Calculated properties

formula & symmetry & theory & result \\
\hline
BaAg2AlS4 & I222 & r2SCAN & number of electrons in occupied 4d states per Ag atom 9.7; occupied Ag 4d band centre relative to EF -3.71 eV; number of electrons in occupied 5p states per Ba atom 6.0; occupied Ba 5p band centre relative to EF -12.09 eV; number of electrons in occupied 3p states per Al atom 1.7; number of electrons in occupied 3p states per S atom 5.0 \\
cubic Nb3Co2Si & Fd-3m, no. 227 & r2SCAN & number of electrons in occupied 4d states per Nb atom 4.3; occupied Nb 4d band centre relative to EF -2.26 eV; number of electrons in occupied 3d states per Co atom 7.8; occupied Co 3d band centre relative to EF -2.47 eV; number of electrons in occupied 3p states per Si atom 3.1; occupied Si 3p band centre relative to EF -4.30 eV \\
tetragonal C16H40CuN14 & I4/m, no. 87 & r²SCAN+rVV10 & number of electrons in occupied 1s states per H atom 0.7; centroid of the occupied H 1s PDOS (E_VBM = 0) -6.03 eV \\
monoclinic Hf4Ni3Ir & Pm, no. 6 & r2SCAN & number of electrons in occupied 5d states per Hf atom 3.1; occupied Hf 5d band centre relative to EF -2.64 eV; number of electrons in occupied 3d states per Ni atom 8.8; occupied Ni 3d band centre relative to EF -2.32 eV; number of electrons in occupied 5d states per Ir atom 8.0; occupied Ir 5d band centre relative to EF -3.54 eV \\
monoclinic RhPd2Sn4 & C2/m, no. 12 & r2SCAN & number of electrons in occupied 5p states per Sn atom 2.4; occupied Sn 5p band centre relative to EF -3.24 eV \\
monoclinic La2CoSn2 & C2/m, no. 12 & r2SCAN & number of electrons in occupied 5s states per Sn atom 1.4; occupied Sn 5s band centre relative to EF -7.33 eV; number of electrons in occupied 5p states per Sn atom 2.9; occupied Sn 5p band centre relative to EF -2.04 eV \\
monoclinic LaCuGa11 & C2/m, no. 12 & r2SCAN & number of electrons in occupied 4s states per Ga atom 1.1; occupied Ga 4s band centre relative to EF -5.83 eV; number of electrons in occupied 4p states per Ga atom 1.9; occupied Ga 4p band centre relative to EF -4.24 eV \\
Na6HF5 & C2/m & r2SCAN & number of electrons in occupied 1s states per H atom 1.6; centroid of the occupied H 1s PDOS (E_VBM = 0) -0.11 eV; number of electrons in occupied 2p states per F atom 5.8; centroid of the occupied F 2p PDOS (E_VBM = 0) -3.01 eV \\
orthorhombic C4H4CuN3O3 & Pnma, no. 62 & r²SCAN+rVV10 & number of electrons in occupied 3d states per Cu atom 9.6; centroid of the occupied Cu 3d PDOS (E_VBM = 0) -1.03 eV; number of electrons in occupied 2p states per C atom 2.4; centroid of the occupied C 2p PDOS (E_VBM = 0) -6.31 eV; number of electrons in occupied 2p states per O atom 4.5; centroid of the occupied O 2p PDOS (E_VBM = 0) -4.76 eV \\
tetragonal Ta3Mo2 & I4/mmm, no. 139 & r2SCAN & number of electrons in occupied 5d states per Ta atom 3.9; occupied Ta 5d band centre relative to EF -1.93 eV; number of electrons in occupied 4d states per Mo atom 5.4; occupied Mo 4d band centre relative to EF -1.92 eV \\
orthorhombic Cu8GeS6 & Pmn21, no. 31 & r2SCAN & number of electrons in occupied 3d states per Cu atom 9.8; centroid of the occupied Cu 3d PDOS (E_VBM = 0) -2.27 eV; number of electrons in occupied 4s states per Ge atom 1.2; centroid of the occupied Ge 4s PDOS (E_VBM = 0) -11.40 eV; number of electrons in occupied 4p states per Ge atom 2.2; number of electrons in occupied 3p states per S atom 4.8 \\
tetragonal Li2SrGeS4 & I-42m, no. 121 & r2SCAN & number of electrons in occupied 4s states per Ge atom 1.2; centroid of the occupied Ge 4s PDOS (E_VBM = 0) -9.73 eV; number of electrons in occupied 4p states per Ge atom 2.2; number of electrons in occupied 3p states per S atom 5.0; centroid of the occupied S 3p PDOS (E_VBM = 0) -1.87 eV \\
TaVRh2 & P4/mmm & r2SCAN & number of electrons in occupied 5d states per Ta atom 3.9; occupied Ta 5d band centre relative to EF -2.65 eV; number of electrons in occupied 3d states per V atom 3.8; occupied V 3d band centre relative to EF -2.33 eV; number of electrons in occupied 4d states per Rh atom 8.2; occupied Rh 4d band centre relative to EF -3.35 eV \\
BaYCo4O7 & Cmc21 & r²SCAN+U & number of electrons in occupied 2p states per O atom 5.2; centroid of the occupied O 2p PDOS (E_VBM = 0) -3.22 eV \\
triclinic C30H30N4O8 & P-1, no. 2 & r²SCAN+rVV10 & number of electrons in occupied 2p states per N atom 3.1; centroid of the occupied N 2p PDOS (E_VBM = 0) -5.22 eV \\
orthorhombic Ti4PtN2 & Cmcm, no. 63 & r2SCAN & number of electrons in occupied 3d states per Ti atom 2.7; occupied Ti 3d band centre relative to EF -2.64 eV; number of electrons in occupied 5d states per Pt atom 8.8; occupied Pt 5d band centre relative to EF -4.36 eV; number of electrons in occupied 2p states per N atom 4.2; occupied N 2p band centre relative to EF -5.21 eV \\